Calculated properties

cubic Cu (space group Fm-3m, #225), cleavage along a (111) plane doped with In at Cu sites, In coverage 6.03 atoms nm⁻² or 1 per 3 primitive 1×1 cells, no net cell charge, cleavage through a 2.06 Å interlayer gap; DFT-r2SCAN; energy per unit area to pull the two half-crystals rigidly apart by 0.25 Å 0.208 J/m²; energy per unit area to pull the two half-crystals rigidly apart by 0.45 Å 0.514 J/m²; energy per unit area to pull the two half-crystals rigidly apart by 0.65 Å 0.831 J/m²; energy per unit area to pull the two half-crystals rigidly apart by 0.9 Å 1.186 J/m²; energy per unit area to pull the two half-crystals rigidly apart by 1.4 Å 1.695 J/m²; energy per unit area to pull the two half-crystals rigidly apart by 2.2 Å 2.073 J/m²
tetragonal FeNi intermetallic (space group P4/mmm, #123), cleavage along the (001) plane, Strukturbericht L1_0, initial layer spacing d = 1.77 Å across the cut, half-crystals ending in Ni and Fe respectively; DFT-PBEsol; energy per unit area to pull the two half-crystals rigidly apart by 1.4 Å 4.132 J/m²; energy per unit area to pull the two half-crystals rigidly apart by 1.9 Å 4.956 J/m²; energy per unit area to pull the two half-crystals rigidly apart by 2.6 Å 5.496 J/m²; energy per unit area to pull the two half-crystals rigidly apart by 3.6 Å 5.726 J/m²; rigid separation energy in the large-separation limit 5.769 J/m²